DFT results

α-GaPO4, +2% biaxial strain parallel to (0001) by RPBE → effective mass of electrons 0.54 m_e
Cr3Co3Ir2 (No. 187) by r²SCAN → computed band gap 0.00 eV
PtSiCSn (No. 156), external pressure of 9 GPa by PBE → relative change in volume ΔV/V0 -6.803 %
WCr7N8 (No. 156) by RPBE → DOS within ~0.4 eV of EF 0.634 states/eV per atom
InGaAlAs3 (No. 44) by PW91 → cell volume per atom 25.4 Å³ per atom
CoAgTe4 (No. 10), +0.75% biaxial strain parallel to (001) by rev-vdW-DF2 → maximum first-shell bond length around cobalt 2.595 Å, out-of-plane strain normal to (001) -0.526 %
CsAuC2N2 (No. 148) by PBE → cell volume per atom 31.5 Å³ per atom
ScInGa2O6 (No. 164) by MACE-MPA-0+D3(BJ) (machine-learned potential) (remark: without LO-TO splitting) → highest phonon wavenumber at q = 0 (without LO–TO splitting) 653 cm^-1
ScLi2 (No. 139) by PW91 → cell volume per atom 20.2 Å³ per atom
Cu4In3AlO8 (C2/m) by SevenNet-l3i5 (machine-learned potential) → K0 131 GPa
ordered Cd0.75Zn0.25S0.75Se0.25 (No. 46) by LDA → hole eff. mass (directional harmonic avg.) 0.244 m_e
PbAl2S4 (Cccm) by PBE → effective mass of electrons 0.53 m_e